DFT results

compound & system & method & remark & result \\
\hline
reaction 3 Rh(acac)3(g) + 4 SiH3CH3(g) → Rh3Si4(s) + 9 CH3CCH(g) + 35/4 CH2CO(g) + 9/2 CO(g) + 12 H2(g) + 19/4 H2O(g) & acac: acetylacetonate & RPBE//rev-vdW-DF2 & this method missed its lab check, putting depositions too far uphill & reaction energy (electronic) 26.43 eV; ΔG$_{rxn}$ (200 °C, each gas at 1 bar) -0.81 eV; ΔG$_{rxn}$ (300 °C, each gas at 1 bar) -5.71 eV; ΔG$_{rxn}$ (400 °C, each gas at 1 bar) -10.61 eV \\
clean W(110) & reaction Ru(tmm)(CO)3 → C7H5O3Ru* + H* (by C-H scission; Ru(tmm)(CO)3 = tricarbonyl(trimethylenemethane)ruthenium) at a full inhibitor layer of butylphosphonic acid (bound by BuPO3H2 → PC4H10O3* + ½ H2; 5.4 per nm²), cell footprint 1.48 nm², gas pressure set to 10 Pa & transition-state theory on r2SCAN+rVV10 & not checked against measurements; from a constrained structure, not a true saddle; the inhibitors move aside, over an unknown barrier; with estimated vibrations & Arrhenius activation energy of the reaction from the adsorbed state at 250 °C 4.64 eV; log10 of the frequency factor for reaction of the adsorbed molecule in s⁻¹ at 250 °C 10.3; log10(k/s⁻¹) from the adsorbed state at 250 °C -34.4; log10 of the probability of reaction per gas-surface collision at 250 °C -48.4 \\